compound & system & method & remark & minimum Cl-Co distance [Å] & minimum Cl-Si distance [Å] & GB expansion along the plane normal, referenced to the clean GB [Å] \\
\hline
Cl substituting for Co at the Σ11 (113)[1-10] symmetric tilt grain boundary in fluorite CoSi2 & GB solute coverage = 2.13 atoms nm⁻² & r2SCAN & the solute changed the boundary's structure & 2.20 & 2.28 & 0.24 \\